DFT results

[DFT-r2SCAN] CaPt4In6 (space group I-42m): energy of formation = -0.68 eV per atom
[r²SCAN+rVV10] Ga2GeSe (space group P-4m2): energy of formation = -0.32 eV per atom
[DFT-PBEsol] Sm2CoGa8 (space group P4/mmm): energy of formation = -0.52 eV per atom
[r²SCAN+U] Li6Ni9(PO4)8 (space group P-1): energy of formation = -2.20 eV per atom
[DFT-r2SCAN] Li2CaAg2 (space group P4/mmm): energy of formation = -0.18 eV per atom
[r²SCAN+rVV10] FeSn16(BF4)7F28 (space group Cm): energy of formation = -2.69 eV per atom
[DFT-r2SCAN] Ca3Ni4Ge4 (space group I-43m): energy of formation = -0.57 eV per atom
[r²SCAN+rVV10] ScSbTe3 (space group P21/m): energy of formation = -0.77 eV per atom
[r²SCAN+rVV10] PrNi2Bi2 (space group P4/nmm): energy of formation = -0.39 eV per atom
[optB86b-vdW] half-Heusler TiPtSn (space group F-43m): energy of formation = -0.82 eV per atom
[DFT-r2SCAN] ZnZr4N3 (space group P6_3/mmc): energy of formation = -1.51 eV per atom
[DFT-r2SCAN] V20GaSi4C7 (space group Cmm2): energy of formation = -0.53 eV per atom
[DFT-HSE06] K2(N3)Br (space group P4/mbm): energy of formation = -0.65 eV per atom
[r²SCAN+rVV10] LiLaAgTe4 (space group P4/nmm): energy of formation = -0.95 eV per atom
[DFT-r2SCAN] LiRu2O6 (space group P4_2/mnm): energy of formation = -1.21 eV per atom
[DFT-PBEsol] Ti3Pd5 (space group P4/mmm): energy of formation = -0.63 eV per atom